{"compound": "Ge(111), with one H on each top Ge atom", "system": "etch step (*Ge)3GeBr + Br(g) → (*Ge)2GeBr2 + *Ge• (Br• breaking the Ge-Ge back bond), 1.25 nm² cell", "method": "r²SCAN+rVV10", "remark": "its electronic state is in doubt", "length of the new Ge-Br bond in the product [Å]": 2.41}